Q: What does r²SCAN give for tetragonal PrOBr (#129)?
A: The average atomic basin volume of praseodymium from Bader analysis is 18.5 Å3, the average atomic basin volume of oxygen from Bader analysis is 13.2 Å3 and the average atomic basin volume of bromine from Bader analysis is 33.2 Å3.

Q: What does r²SCAN give for La3Ru3Al (Cmcm)?
A: The (ρλ)_max (worst transport axis) is 32.6 ×10⁻¹⁶ Ω m².

Task: estimate the r²SCAN shifted to the HSE06 gap result for orthorhombic HgNa2S2 (#61).
Answer: long-wavelength index of refraction 2.08, ion-clamped dielectric constant 4.35, real part of the complex refractive index at 589 nm 2.18, long-wavelength birefringence 0.379, optical anisotropy Δn (589 nm) 0.438 and Abbe's number 15

Task: estimate the r²SCAN result for orthorhombic MoV6Ge (#65).
Answer: electric field gradient V_zz at Mo 11.8 ×10²¹ V/m², molybdenum electric field gradient (EFG) asymmetry parameter 0.35, modulus of the molybdenum nuclear quadrupole coupling e²Qq/h 6.28 MHz, highest Mo NQR frequency 1.84 MHz, electric field gradient V_zz at Ge -2.91 ×10²¹ V/m² and germanium electric field gradient (EFG) asymmetry parameter 0.49